Task: estimate the r2SCAN result for SrEuAu2Zn4Ge2 (Amm2, No. 38).
Answer: K_0 76 GPa

Task: estimate the HSEsol result for the (110) face of V5Cr4 (I4/mmm, No. 139) (12.3 Å film).
Answer: computed band gap 0.0 eV

Task: estimate the SevenNet-l3i5 (machine-learned potential) result for a neutral oxygen monovacancy (V_O) (site 1 of 3) in α-BaZrP2O8 (36-atom cell, from the pure elements).
Answer: formation energy E_f 4.8 eV

Task: estimate the r2SCAN result for a neutral tungsten-on-molybdenum antisite (W_Mo) in TaW5Mo2 (I4/mmm, No. 139) (32-atom cell).
Answer: D(E) averaged from about 0.4 eV below to about 0.4 eV above E_F 0.403 states/eV per atom

Task: estimate the HSE06 result for a (001)-oriented film of Ir2NiGe4 (about 11 Å thick (on the ordered crystal's own axes), with Ru for the outermost Ir).
Answer: work function φ 4.3 eV

Task: estimate the HSE06 result for Zr substituting for Ti in Ti3AlC (Pm-3m) (1 in 24).
Answer: D(E) averaged from about 0.4 eV below to about 0.4 eV above E_F 0.451 states/eV per atom

Task: estimate the SevenNet-l3i5 (machine-learned potential) result for a neutral phosphorus monovacancy (V_P) in LaMnNP (P4/nmm, No. 129) (32-atom cell, from the pure elements).
Answer: formation energy E_f 2.8 eV

Task: estimate the r2SCAN+rVV10 result for NaAg3ZrSeS3 (R3m, No. 160).
Answer: atomic volume 25 Å³/atom

Q: What does r2SCAN give for aluminium nitride (P42/mnm, No. 136)?
A: The K_0 is 200 GPa.
In the lab, AlN (P63mc) shows a bulk modulus of 201 GPa (ceramic, hot pressed, 1% porosity).

Task: estimate the PBEsol result for the (10-10) face of Y2RhGa3 (P63/mmc, No. 194) (14.2 Å film).
Answer: work function φ 3.1 eV

Task: estimate the PBEsol+D3 result for an arsenic dopant on a selenium site (As_Se) (10-fold site) in Sr2Bi2O2Se3 (C2/m, No. 12) (1 in 9) (remark: doubtful: it includes the strain energy of another functional's geometry).
Answer: substitution energy 2.0 eV

Q: What does PBEsol give for the (010) face of Ba2GeO2Te2 (P21/m, No. 11) (15.9 Å film)?
A: The CBM depth below vacuum is 3.8 eV.

Task: estimate the GFN1-xTB (tight binding) result for a neutral H interstitial in Si11C3 (Cm) (42-atom cell).
Answer: D(E) averaged from about 0.4 eV below to about 0.4 eV above E_F 0.128 states/eV per atom

Q: What does M06-SX give for Mg substituting for Na in NaLi2CrO4 (I-42m) (1 in 4)?
A: The computed E_LUMO − E_HOMO is 0.139 eV, the net spin magnetic moment per cell is 5 Bohr magnetons and the highest spin magnetic moment among all atomic sites is 1.605 Bohr magnetons.

Task: estimate the TASK result for a sheet of YGaI4 (C2/m) (3 layers).
Answer: hole eff. mass (directional harmonic avg.) 0.530 m₀

Task: estimate the vdW-DF2 result for GaAlBP3 (Imm2, No. 44).
Answer: computed band gap 1.0 eV

Task: estimate the vdW-DF-cx result for a neutral iridium-on-indium antisite (Ir_In) in IrInO4 (I41md, No. 109) (24-atom cell).
Answer: D(E) averaged from about 0.4 eV below to about 0.4 eV above E_F 0.512 states/eV per atom

Q: What does PBEsol give for a neutral S vacancy (site 1 of 6) in Cd6HgS6Se (R3m) (42-atom cell, from the pure elements)?
A: The formation energy E_f is 1.7 eV.

Task: estimate the r2SCAN result for Ba substituting for Rb (site 2 of 2) in CsRb4I5 (R-3m) (1 in 12) (remark: doubtful: the moment doesn't fit the electron count, so bands are partly filled on this k-mesh).
Answer: net spin magnetic moment per cell 0.778 Bohr magnetons and highest spin magnetic moment among all atomic sites 0.183 Bohr magnetons

Task: estimate the r2SCAN+rVV10 result for a neutral rhodium monovacancy (V_Rh) in MnRhAsO (P4/nmm, No. 129) (32-atom cell).
Answer: D(E) averaged from about 0.4 eV below to about 0.4 eV above E_F 0.273 states/eV per atom, net spin magnetic moment per cell 0.000 Bohr magnetons and highest spin magnetic moment among all atomic sites 4.072 Bohr magnetons

Task: estimate the SCAN+rVV10 result for a silicon dopant on a carbon site (Si_C) (site 2 of 3) in Zr7C3N4 (Cm, No. 8) (1 in 9).
Answer: D(E) averaged from about 0.4 eV below to about 0.4 eV above E_F 0.241 states/eV per atom

Task: estimate the B3PW91 result for a mercury dopant on a gallium site (Hg_Ga) (site 1 of 3) in InGa3Te3Se (P3m1, No. 156) (1 in 12).
Answer: computed widest band gap in the vicinity of the Fermi level 0.614 eV and computed E_LUMO − E_HOMO 0.000 eV

Q: What does HLE17 give for a nitrogen dopant on an oxygen site (N_O) (site 1 of 8) in MgAl10O16 (R3m, No. 160) (1 in 16)?
A: The net spin magnetic moment per cell is 0.998 Bohr magnetons and the highest spin magnetic moment among all atomic sites is 0.565 Bohr magnetons.

Task: estimate the LDA result for a 2D sheet of GeSeTe (P3m1, No. 156) (1 layer).
Answer: D(E) averaged from about 0.2 eV below to about 0.2 eV above E_F 0.591 states/eV per atom